First-principles data

monoclinic Sr8GaV3O16 [C2/m] | r2SCAN+U (remark: the magnetic order is undecided) | magnetic moment: 0.07 Bohr magnetons per atom
MnW7O24 [P-1] | r2SCAN+U | volume per atom: 13.1 Å³/atom
tetragonal Cs3TiF7 [P4/mbm] | r2SCAN+rVV10 | magnetic moment: 0.00 Bohr magnetons per atom
triclinic AgCuSn5Te7 [P1] | r2SCAN meta-GGA | heat of formation: -0.18 eV atom⁻¹
tetragonal Re5Al8 [I4/m] | r2SCAN meta-GGA | G: 86.6 GPa | modulus of elasticity in tension: 226 GPa
triclinic Ag7MnTiV7O8F32 [P1] | r2SCAN meta-GGA (remark: the magnetic order is undecided) | largest atomic magnetic moment: 4.17 Bohr magnetons | J_s: 0.08 T | energy change from FM to the most stable non-FM ordering: 0.0 meV per magnetic atom
orthorhombic TlTa7Mo2N10 [Pmn21] | r2SCAN+rVV10 | heat of formation: -1.11 eV atom⁻¹
cubic Ta3Co20B6 [Fm-3m] | r2SCAN meta-GGA | G: 126 GPa | modulus of elasticity in tension: 326 GPa
PbMg2O4 [P4122] | r2SCAN meta-GGA | compression modulus: 130 GPa
tetragonal Mg7MoSn8Sb16 [P-4] | r2SCAN+rVV10 | G: 17 GPa | modulus of elasticity in tension: 45 GPa
monoclinic BeGe20Si10N40 [Pm] | HSE06 hybrid DFT | calculated band gap E_g: 3.32 eV
(11-20) hexagonal Pt6Ga5Sn surface [P-62m], slab: large | RPBE | E_ad of H using RPBE: -0.02 eV
orthorhombic YTi5Pt5AuSnGe5 [Pmm2] | r2SCAN meta-GGA | magnetic moment: 0.00 Bohr magnetons per atom
cubic K3AsO3 [P213] | r2SCAN+rVV10 | ρ_calc: 3.03 g/cm3 | E_hull (compound itself excluded from the hull): -47 meV per atom | cohesion energy: 3.82 eV atom⁻¹
trigonal AgScTe2 [P3m1] | r2SCAN+rVV10 | ρ_calc: 5.89 g/cm3 | E_hull (compound itself excluded from the hull): 48 meV per atom | cohesion energy: 3.98 eV atom⁻¹
(110) tetragonal PdSiSe3 surface [P4/m], slab: large | the study of adsorption in HSE06+D4 (starting from r2SCAN's structures) | CO adsorption energy (HSE06+D4): -0.30 eV